Task: estimate the r2SCAN result for ordered ScTa$_{0.5}$Nb$_{0.5}$O$_4$ (space group No. 3) (remark: doubtful: it includes the strain energy of another functional's geometry).
Answer: mixing enthalpy with respect to P2/c ScTaO$_4$ and P2/c ScNbO$_4$ 0.004 meV/atom